Within HSE06 on r2SCAN geometries, an O atom (neighbours Ga at 1.88 Å (which has 5 O), Zn at 1.96 Å (3 O), In at 2.07 Å (4 O); 2.64 Å from the defect) at an O vacancy (charge +1; the missing O was bonded to 1 In, 1 Ga and 1 Zn; nearest metals Ga at 1.7 Å, Zn at 2.1 Å, In at 2.2 Å, Zn at 2.8 Å and Zn at 3.0 Å) in amorphous InGaZnO4 (a-InGaZnO4) (remark: a learned potential made the glass; this form is never the stable one in HSE06) is found to have a s-projected atomic spin population (PAW sphere) of 0.002 electrons and a p contribution to the atom's net spin in its projector augmented-wave (PAW) sphere of 0.051 electrons.